According to LAK with a full core hole on r²SCAN geometries, an O atom (neighbours Ga at 1.84 Å (which has 4 O), In at 2.08 Å (5 O), In at 2.18 Å (5 O)) in amorphous InGaZnO4 of low density (5.24 g/cm³) (defect-free, quenched sample 6, 1 eV broadening, energy scale calibrated to ZnO's measured peak) (remark: such values missed their lab check; a learned potential made the glass) has an O K-edge absorption threshold (taken at a cross-section of 0.25 Mb) of 532.01 eV, an O K-edge XAS centroid (528–548 eV) of 538.26 eV, an energy position of peak 1 of 3 in the O K-edge X-ray absorption near-edge structure of 533.6 eV, an O K-edge XAS peak position (peak 2 of 3) of 536.0 eV and an oxygen K-edge NEXAFS peak position (3rd peak out of 3) of 546.4 eV.
According to r²SCAN with a full core hole, an O atom (neighbours Ga at 1.91 Å (which has 6 O), In at 2.09 Å (5 O), In at 2.23 Å (6 O)) in amorphous In-Ga oxide (In:Ga = 1:2) (defect-free, quenched sample 7, 1 eV broadening, energy scale calibrated to ZnO's measured peak) (remark: such values missed their lab check; a learned potential made the glass) has an O K-edge absorption threshold (taken at a cross-section of 0.25 Mb) of 531.46 eV, an O K-edge XAS centroid (528–548 eV) of 538.77 eV, an energy position of peak 1 of 4 in the O K-edge X-ray absorption near-edge structure of 534.4 eV, an O K-edge XAS peak position (peak 2 of 4) of 536.1 eV, an oxygen K-edge NEXAFS peak position (3rd peak out of 4) of 540.5 eV and an O K-edge XAS peak position (4th of 4 peaks) of 546.5 eV.
According to r²SCAN with a full core hole, the mean spectrum of 8 random O atoms in amorphous In-Ga oxide (In:Ga = 1:5) (defect-free, quenched sample 4, 1 eV broadening, energy scale calibrated to ZnO's measured peak) (remark: such values missed their lab check; a learned potential made the glass) has an O K-edge absorption threshold (taken at a cross-section of 0.25 Mb) of 532.61 eV, an O K-edge XAS centroid (528–548 eV) of 538.96 eV, an energy position of peak 1 of 2 in the O K-edge X-ray absorption near-edge structure of 534.4 eV and an O K-edge XAS peak position (peak 2 of 2) of 539.8 eV.
According to LAK with a full core hole on r²SCAN geometries, an O atom (neighbours Zn at 1.91 Å (which has 4 O), Zn at 1.97 Å (4 O), Zn at 1.99 Å (4 O), Zn at 2.05 Å (5 O)) in amorphous gallium-zinc oxide (1:5 Ga:Zn) (pristine, quenched model 1, 1 eV broadening, energies calibrated against the measured ZnO peak) (remark: such values missed their lab check; a learned potential made the glass) has an O K-edge absorption threshold (taken at a cross-section of 0.25 Mb) of 531.90 eV, an O K-edge XAS centroid (528–548 eV) of 538.57 eV, an energy position of peak 1 of 2 in the O K-edge X-ray absorption near-edge structure of 534.6 eV and an O K-edge XAS peak position (peak 2 of 2) of 537.3 eV.
At the LAK with a full core hole on r²SCAN geometries level, the O atom (of those within 4 Å) whose 1s level changes most at an O vacancy (charge 0) in amorphous In-Ga-Zn-O (In:Ga:Zn = 4:1:1) (remark: such values missed their lab check; a learned potential made the glass; some sites may ionize in a larger cell; some sites aren't minima in HSE06; some sites include a lasting rearrangement of the glass) shows a mean O K-edge absorption onset over 25 sites (cross-section threshold 0.25 Mb, 1 eV broadening, calibrated to the measured ZnO peak) of 531.45 eV, a 25-site minimum of the O K-shell photoabsorption threshold E_th (0.25 Mb crossing, 1 eV smearing, calibrated to the experimental ZnO peak position) of 530.55 eV, an onset energy E_onset of the O K absorption edge at 0.25 Mb (largest of 25 site values, 1 eV broadening, calibrated against the measured ZnO peak) of 532.33 eV, a site-to-site variation in the oxygen K-edge onset (1σ, 25 sites) of 0.55 eV, a photon energy at which the O K-edge cross-section first reaches 0.25 Mb, averaged over the 4 sites bonded to 2 In and 1 Ga (1 eV broadening, calibrated to the measured ZnO peak) of 531.84 eV and a photon energy at which the O K-edge cross-section first reaches 0.25 Mb, averaged over the 3 sites bonded to 2 In and 1 Zn (1 eV broadening, calibrated to the measured ZnO peak) of 530.97 eV.
At the LAK with a full core hole on r²SCAN geometries level, an O atom (neighbours Zn at 1.97 Å (which has 4 O), In at 2.09 Å (5 O), In at 2.17 Å (6 O), In at 2.28 Å (5 O)) in amorphous indium-zinc oxide (1:2 In:Zn) (pristine, quenched model 6, 1 eV broadening, energies calibrated against the measured ZnO peak) (remark: such values missed their lab check; a learned potential made the glass) shows an O K-edge absorption threshold (taken at a cross-section of 0.25 Mb) of 531.57 eV, an O K-edge XAS centroid (528–548 eV) of 538.50 eV, an energy position of peak 1 of 2 in the O K-edge X-ray absorption near-edge structure of 533.0 eV and an O K-edge XAS peak position (peak 2 of 2) of 537.7 eV.
According to r²SCAN with half a core hole, an O atom (of a hydroxyl; neighbours Zn at 2.02 Å (which has 5 O), In at 2.17 Å (6 O), Zn at 2.18 Å (5 O); H at 0.981 Å; 0.98 Å from the defect) at interstitial H (charge +1; as a hydroxyl; nearest metals Zn at 2.4 Å, Ga at 2.4 Å, In at 2.4 Å, Zn at 2.6 Å and In at 2.7 Å) in amorphous In-Ga-Zn oxide (In:Ga:Zn = 2:1:3) (1 eV broadening, energy scale calibrated to ZnO's measured peak) (remark: such values missed their lab check; a learned potential made the glass; includes a lasting rearrangement of the glass) has an O K-edge absorption threshold (taken at a cross-section of 0.25 Mb) of 533.74 eV, an O K-edge XAS centroid (528–548 eV) of 540.19 eV, an energy position of peak 1 of 2 in the O K-edge X-ray absorption near-edge structure of 537.9 eV and an O K-edge XAS peak position (peak 2 of 2) of 540.1 eV.
According to LAK with a full core hole on r²SCAN geometries, an O atom (neighbours Zn at 1.92 Å (which has 5 O), Zn at 1.93 Å (4 O), Zn at 1.95 Å (4 O), Zn at 2.06 Å (5 O)) in amorphous indium-zinc oxide (1:5 In:Zn) (pristine, quenched model 1, 1 eV broadening, energies calibrated against the measured ZnO peak) (remark: such values missed their lab check; a learned potential made the glass) has an O K-edge absorption threshold (taken at a cross-section of 0.25 Mb) of 532.44 eV, an O K-edge XAS centroid (528–548 eV) of 538.74 eV, an energy position of peak 1 of 2 in the O K-edge X-ray absorption near-edge structure of 535.8 eV and an O K-edge XAS peak position (peak 2 of 2) of 538.7 eV.
According to r²SCAN with a full core hole, an O atom (neighbours In at 2.02 Å (which has 5 O), In at 2.05 Å (5 O), Zn at 2.09 Å (5 O), Zn at 2.33 Å (5 O); 2.54 Å from the defect) at an O vacancy (charge +2; the missing O was bonded to 3 In and 1 Zn; nearest metals Zn at 1.8 Å, In at 2.5 Å, In at 2.7 Å, In at 2.7 Å and Zn at 3.0 Å) in amorphous In-Zn oxide (In:Zn = 1:1) (1 eV broadening, energy scale calibrated to ZnO's measured peak) (remark: such values missed their lab check; a learned potential made the glass; includes a lasting rearrangement of the glass) has an O K-edge absorption threshold (taken at a cross-section of 0.25 Mb) of 531.35 eV, an O K-edge XAS centroid (528–548 eV) of 538.55 eV, an energy position of peak 1 of 4 in the O K-edge X-ray absorption near-edge structure of 533.0 eV, an O K-edge XAS peak position (peak 2 of 4) of 536.5 eV, an oxygen K-edge NEXAFS peak position (3rd peak out of 4) of 540.6 eV and an O K-edge XAS peak position (4th of 4 peaks) of 546.1 eV.
At the LAK with a full core hole on r²SCAN geometries level, an O atom (of a hydroxyl; neighbours Ga at 1.99 Å (which has 5 O), Ga at 2.01 Å (6 O), In at 2.31 Å (6 O); H at 1.022 Å; 1.02 Å from the defect) at interstitial H (charge +1; as a hydroxyl; nearest metals Ga at 2.4 Å, Ga at 2.4 Å, Ga at 2.4 Å, In at 2.8 Å and In at 2.9 Å) in amorphous indium-gallium oxide (2:1 In:Ga) (broadening width 1 eV, energies corrected to reproduce the experimental peak in ZnO) (remark: such values missed their lab check; a learned potential made the glass) shows an O K-edge absorption threshold (taken at a cross-section of 0.25 Mb) of 533.59 eV, an O K-edge XAS centroid (528–548 eV) of 540.21 eV, an energy position of peak 1 of 3 in the O K-edge X-ray absorption near-edge structure of 535.1 eV, an O K-edge XAS peak position (peak 2 of 3) of 540.8 eV and an oxygen K-edge NEXAFS peak position (3rd peak out of 3) of 542.1 eV.
At the r²SCAN with half a core hole level, an O atom (neighbours Ga at 1.75 Å (which has 4 O), Ga at 1.79 Å (5 O)) in amorphous gallium-zinc oxide (5:1 Ga:Zn) (pristine, quenched model 4, 1 eV broadening, energies calibrated against the measured ZnO peak) (remark: such values missed their lab check; a learned potential made the glass) shows an O K-edge absorption threshold (taken at a cross-section of 0.25 Mb) of 531.83 eV, an O K-edge XAS centroid (528–548 eV) of 539.25 eV, an energy position of peak 1 of 3 in the O K-edge X-ray absorption near-edge structure of 535.3 eV, an O K-edge XAS peak position (peak 2 of 3) of 539.0 eV and an oxygen K-edge NEXAFS peak position (3rd peak out of 3) of 544.7 eV.
According to r²SCAN with half a core hole, an O atom (of a hydroxyl; neighbours In at 2.09 Å (which has 5 O), In at 2.19 Å (6 O); H at 0.985 Å; 0.98 Å from the defect) at interstitial H (charge +1; as a hydroxyl; nearest metals In at 2.5 Å, In at 2.7 Å, In at 2.7 Å, In at 2.9 Å and Ga at 2.9 Å) in amorphous In-Ga-Zn-O (In:Ga:Zn = 3:2:1) (broadening width 1 eV, energies corrected to reproduce the experimental peak in ZnO) (remark: such values missed their lab check; a learned potential made the glass) has an O K-edge absorption threshold (taken at a cross-section of 0.25 Mb) of 533.58 eV, an O K-edge XAS centroid (528–548 eV) of 539.88 eV, an energy position of peak 1 of 2 in the O K-edge X-ray absorption near-edge structure of 536.4 eV and an O K-edge XAS peak position (peak 2 of 2) of 539.8 eV.
At the r²SCAN with half a core hole level, an O atom (neighbours Ga at 1.83 Å (which has 4 O), Zn at 1.92 Å (4 O), In at 2.09 Å (6 O)) in amorphous In-Ga-Zn-O (In:Ga:Zn = 1:1:4) (pristine, quenched model 6, 1 eV broadening, energies calibrated against the measured ZnO peak) (remark: such values missed their lab check; a learned potential made the glass) shows an O K-edge absorption threshold (taken at a cross-section of 0.25 Mb) of 532.14 eV, an O K-edge XAS centroid (528–548 eV) of 538.67 eV, an energy position of peak 1 of 2 in the O K-edge X-ray absorption near-edge structure of 536.1 eV and an O K-edge XAS peak position (peak 2 of 2) of 539.8 eV.
At the r²SCAN with a full core hole level, an O atom (of a hydroxyl; neighbours Ga at 1.89 Å (which has 4 O), Zn at 2.17 Å (5 O), In at 2.19 Å (5 O); H at 1.012 Å; 1.01 Å from the defect) at interstitial H (charge +1; as a hydroxyl; nearest metals Ga at 2.5 Å, In at 2.6 Å, In at 2.6 Å, Zn at 2.8 Å and In at 2.9 Å) in amorphous In-Ga-Zn-O (In:Ga:Zn = 2:1:1) (broadening width 1 eV, energies corrected to reproduce the experimental peak in ZnO) (remark: such values missed their lab check; a learned potential made the glass) shows an O K-edge absorption threshold (taken at a cross-section of 0.25 Mb) of 533.75 eV, an O K-edge XAS centroid (528–548 eV) of 539.93 eV, an energy position of peak 1 of 2 in the O K-edge X-ray absorption near-edge structure of 535.6 eV and an O K-edge XAS peak position (peak 2 of 2) of 539.6 eV.
At the r²SCAN with half a core hole level, an O atom (neighbours Ga at 2.03 Å (which has 5 O), In at 2.11 Å (6 O), In at 2.16 Å (6 O)) in amorphous In-Ga-Zn-O (In:Ga:Zn = 10:1:1) (defect-free, quenched sample 6, rearranged to a lower-energy structure, broadened by 1 eV, energy axis aligned to the experimental ZnO peak) (remark: such values missed their lab check; a learned potential made the glass) shows an O K-edge absorption threshold (taken at a cross-section of 0.25 Mb) of 531.19 eV, an O K-edge XAS centroid (528–548 eV) of 538.45 eV, an energy position of peak 1 of 5 in the O K-edge X-ray absorption near-edge structure of 533.4 eV, an O K-edge XAS peak position (peak 2 of 5) of 536.3 eV, an oxygen K-edge NEXAFS peak position (3rd peak out of 5) of 539.6 eV and an O K-edge XAS peak position (4th of 5 peaks) of 542.4 eV.
At the LAK with a full core hole on r²SCAN geometries level, an O atom (of a hydroxyl; neighbours Ga at 1.84 Å (which has 4 O), Zn at 1.89 Å (4 O); H at 0.987 Å; 0.99 Å from the defect) at interstitial H (charge +1; as a hydroxyl; nearest metals Zn at 2.4 Å, Ga at 2.5 Å, Ga at 2.8 Å, Ga at 2.8 Å and Ga at 2.9 Å) in amorphous gallium-zinc oxide (2:1 Ga:Zn) (broadening width 1 eV, energies corrected to reproduce the experimental peak in ZnO) (remark: such values missed their lab check; a learned potential made the glass; includes a lasting rearrangement of the glass) shows an O K-edge absorption threshold (taken at a cross-section of 0.25 Mb) of 534.25 eV, an O K-edge XAS centroid (528–548 eV) of 539.92 eV, an energy position of peak 1 of 2 in the O K-edge X-ray absorption near-edge structure of 537.5 eV and an O K-edge XAS peak position (peak 2 of 2) of 539.3 eV.
At the LAK with a full core hole on r²SCAN geometries level, an O atom (of a hydroxyl; neighbours In at 2.21 Å (which has 6 O), In at 2.30 Å (5 O), In at 2.37 Å (6 O); H at 0.970 Å; 0.97 Å from the defect) at interstitial H (charge +1; as a hydroxyl; nearest metals In at 2.6 Å, In at 2.6 Å, In at 2.9 Å, In at 3.4 Å and In at 3.5 Å) in amorphous indium-zinc oxide (2:1 In:Zn) (broadening width 1 eV, energies corrected to reproduce the experimental peak in ZnO) (remark: such values missed their lab check; a learned potential made the glass) shows an O K-edge absorption threshold (taken at a cross-section of 0.25 Mb) of 533.19 eV, an O K-edge XAS centroid (528–548 eV) of 539.03 eV, an energy position of peak 1 of 2 in the O K-edge X-ray absorption near-edge structure of 535.1 eV and an O K-edge XAS peak position (peak 2 of 2) of 538.7 eV.
At the r²SCAN with a full core hole level, an O atom (neighbours Ga at 1.81 Å (which has 4 O), Zn at 1.95 Å (4 O), In at 2.11 Å (5 O)) in amorphous In-Ga-Zn-O (In:Ga:Zn = 1:3:2) (pristine, quenched model 7, 1 eV broadening, energies calibrated against the measured ZnO peak) (remark: such values missed their lab check; a learned potential made the glass) shows an O K-edge absorption threshold (taken at a cross-section of 0.25 Mb) of 531.95 eV, an O K-edge XAS centroid (528–548 eV) of 538.57 eV, an energy position of peak 1 of 4 in the O K-edge X-ray absorption near-edge structure of 533.5 eV, an O K-edge XAS peak position (peak 2 of 4) of 536.8 eV, an oxygen K-edge NEXAFS peak position (3rd peak out of 4) of 542.0 eV and an O K-edge XAS peak position (4th of 4 peaks) of 544.8 eV.
According to r²SCAN with a full core hole, an O atom (of a hydroxyl; neighbours Ga at 1.93 Å (which has 4 O), Zn at 2.06 Å (4 O), In at 2.31 Å (6 O); H at 0.982 Å; 0.98 Å from the defect) at interstitial H (charge +1; as a hydroxyl; nearest metals Ga at 2.4 Å, Zn at 2.5 Å, Ga at 2.7 Å, Zn at 2.8 Å and In at 2.9 Å) in amorphous In-Ga-Zn oxide (In:Ga:Zn = 1:1:2) (1 eV broadening, energy scale calibrated to ZnO's measured peak) (remark: such values missed their lab check; a learned potential made the glass) has an O K-edge absorption threshold (taken at a cross-section of 0.25 Mb) of 534.28 eV, an O K-edge XAS centroid (528–548 eV) of 539.50 eV, an energy position of peak 1 of 2 in the O K-edge X-ray absorption near-edge structure of 536.5 eV and an O K-edge XAS peak position (peak 2 of 2) of 539.3 eV.
According to r²SCAN with half a core hole, an O atom (of a hydroxyl; neighbours Ga at 1.83 Å (which has 4 O), Ga at 1.92 Å (5 O); H at 1.013 Å; 1.01 Å from the defect) at interstitial H (charge +1; as a hydroxyl; nearest metals Zn at 2.5 Å, Ga at 2.5 Å, Ga at 2.5 Å, Ga at 2.6 Å and Zn at 2.8 Å) in amorphous gallium-zinc oxide (1:1 Ga:Zn) (broadening width 1 eV, energies corrected to reproduce the experimental peak in ZnO) (remark: such values missed their lab check; a learned potential made the glass; includes a lasting rearrangement of the glass) has an O K-edge absorption threshold (taken at a cross-section of 0.25 Mb) of 534.00 eV, an O K-edge XAS centroid (528–548 eV) of 540.89 eV, an energy position of peak 1 of 2 in the O K-edge X-ray absorption near-edge structure of 540.0 eV and an O K-edge XAS peak position (peak 2 of 2) of 542.1 eV.
According to LAK with a full core hole on r²SCAN geometries, an O atom (of a hydroxyl; neighbours In at 2.13 Å (which has 5 O), Zn at 2.16 Å (4 O), In at 2.22 Å (5 O); H at 0.976 Å; 0.98 Å from the defect) at interstitial H (charge +1; as a hydroxyl; nearest metals In at 2.6 Å, In at 2.7 Å, Zn at 2.9 Å, In at 3.2 Å and In at 3.3 Å) in amorphous In-Ga-Zn-O (In:Ga:Zn = 4:2:3) (broadening width 1 eV, energies corrected to reproduce the experimental peak in ZnO) (remark: such values missed their lab check; a learned potential made the glass) has an O K-edge absorption threshold (taken at a cross-section of 0.25 Mb) of 533.45 eV, an O K-edge XAS centroid (528–548 eV) of 539.43 eV, an energy position of peak 1 of 3 in the O K-edge X-ray absorption near-edge structure of 535.4 eV, an O K-edge XAS peak position (peak 2 of 3) of 538.4 eV and an oxygen K-edge NEXAFS peak position (3rd peak out of 3) of 544.3 eV.
According to r²SCAN with a full core hole, an O atom (neighbours In at 2.06 Å (which has 5 O), In at 2.08 Å (5 O), In at 2.08 Å (5 O); 2.52 Å from the defect) at an O vacancy (charge +2; the missing O was bonded to 4 In; nearest metals In at 2.4 Å, In at 2.4 Å, In at 2.4 Å, In at 2.5 Å and In at 3.1 Å) in amorphous In2O3 (broadening width 1 eV, energies corrected to reproduce the experimental peak in ZnO) (remark: such values missed their lab check; a learned potential made the glass) has an O K-edge absorption threshold (taken at a cross-section of 0.25 Mb) of 531.26 eV, an O K-edge XAS centroid (528–548 eV) of 538.72 eV, an energy position of peak 1 of 5 in the O K-edge X-ray absorption near-edge structure of 533.0 eV, an O K-edge XAS peak position (peak 2 of 5) of 536.3 eV, an oxygen K-edge NEXAFS peak position (3rd peak out of 5) of 537.7 eV and an O K-edge XAS peak position (4th of 5 peaks) of 540.9 eV.
At the LAK with a full core hole on r²SCAN geometries level, an O atom (neighbours In at 2.08 Å (which has 4 O), In at 2.26 Å (4 O), In at 2.26 Å (6 O); 2.29 Å from the defect) at an O vacancy (charge 0; the missing O was bonded to 4 In; nearest metals In at 1.8 Å, In at 1.9 Å, In at 2.3 Å, In at 2.8 Å and Zn at 3.8 Å) in amorphous In-Ga-Zn-O (In:Ga:Zn = 3:1:1) (broadening width 1 eV, energies corrected to reproduce the experimental peak in ZnO) (remark: such values missed their lab check; a learned potential made the glass; the structure isn't a minimum in HSE06; includes a lasting rearrangement of the glass) shows an O K-edge absorption threshold (taken at a cross-section of 0.25 Mb) of 529.68 eV, an O K-edge XAS centroid (528–548 eV) of 537.97 eV, an energy position of peak 1 of 4 in the O K-edge X-ray absorption near-edge structure of 530.3 eV, an O K-edge XAS peak position (peak 2 of 4) of 532.5 eV, an oxygen K-edge NEXAFS peak position (3rd peak out of 4) of 534.4 eV and an O K-edge XAS peak position (4th of 4 peaks) of 538.9 eV.
At the r²SCAN with a full core hole level, an O atom (neighbours Zn at 1.85 Å (which has 4 O), Zn at 1.87 Å (4 O), Zn at 1.89 Å (4 O)) in amorphous indium-zinc oxide (1:3 In:Zn) (pristine, quenched model 6, 1 eV broadening, energies calibrated against the measured ZnO peak) (remark: such values missed their lab check; a learned potential made the glass) shows an O K-edge absorption threshold (taken at a cross-section of 0.25 Mb) of 531.69 eV, an O K-edge XAS centroid (528–548 eV) of 539.02 eV, an energy position of peak 1 of 3 in the O K-edge X-ray absorption near-edge structure of 534.1 eV, an O K-edge XAS peak position (peak 2 of 3) of 537.1 eV and an oxygen K-edge NEXAFS peak position (3rd peak out of 3) of 543.4 eV.